Rb₂KUS₄ in No. 10 by r2SCAN+rVV10 -> U spin moment magnitude (with SOC) 1.07 μB
Ni₅Pt₂Si₃ in No. 36 by r2SCAN -> calculated band gap 0.00 eV
NiZrS₂ in No. 62 by r2SCAN -> N_3d(EF) of Ni in states/(eV·Ni atom) 0.026, N_4d(EF) of Zr in states/(eV·Zr atom) 0.031, N_3p(EF) of S in states/(eV·S atom) 0.006
potassium monouranate in No. 139 by HSE06 -> calculated minimum direct band gap 4.09 eV, calculated Eg^SOC 3.20 eV, calculated spin-orbit-corrected direct band-gap energy 3.67 eV
C6H6O4 in P21/m by r2SCAN+rVV10 -> first-neighbor distance r(C–H) 1.09 angstrom, first-neighbor distance r(C–O) 1.19 angstrom, C–C nearest-neighbor distance 1.48 angstrom
TaPd₄Cu in No. 12 by r2SCAN -> size of the Cu NMR quadrupolar coupling CQ 23.2 MHz, highest ν_NQR(Cu) 11.7 MHz
xenotime-type lutetium orthoarsenate by r2SCAN -> effective mass of holes in the a–b plane 2.9 m₀, effective hole mass along the crystallographic c axis 4.5 m₀
CsLi4NbO5 in P-1 by r2SCAN -> calculated band gap 4.21 eV
CaSbO₂Cl in No. 63, 121Sb nuclear gamma resonance (NGR) spectrum by r2SCAN -> Sb isomer shift relative to InSb -3.40 mm/s, eQV_zz(Sb) 13.23 mm/s, principal component of the electric field gradient at the antimony site -30.2 ×10²¹ V/m², quadrupole asymmetry parameter for antimony 0.17
RbLiN₂H₄S₂O₆ in No. 2 by r2SCAN -> Pugh's ratio B/G 1.94, longitudinal elastic wave velocity (vl) 3.95 km s⁻¹, speed of sound (transverse waves) 2.18 km s⁻¹, average sound velocity 2.43 km s⁻¹, θD 316 K, minimum phonon thermal conductivity 0.88 W/m·K
YMnNiSi₂ in No. 119 by r2SCAN -> imaginary part of the dielectric constant due to interband transitions at 3 eV 13, imaginary part of the dielectric constant due to interband transitions at 5 eV 8.5
Au₃Ga₂Sn in No. 51 by r2SCAN -> first-neighbor distance r(Au–Ga) 2.63 angstrom, first-neighbor distance r(Au–Sn) 2.87 angstrom
CrRhAl₂ in No. 225 by r2SCAN -> calculated band gap 0.00 eV
CuNiSe₂ in No. 2 by r2SCAN -> plasma frequency ωp 1.93 eV, RMS Fermi velocity 2.70 ×10⁵ m/s, ρ0λ product 38.4 ×10⁻¹⁶ Ω m², ħω_p,min 1.55 eV, largest principal value of ωp 2.29 eV, resistivity–mean free path product along the best axis 29.8 ×10⁻¹⁶ Ω m²
Cu₄AgSb in No. 216 by r2SCAN -> wavelength at the reflectance minimum 450 nm, reflectivity at the dip 53 %
PuAsN in No. 63 by HSE06 -> calculated band gap 0.00 eV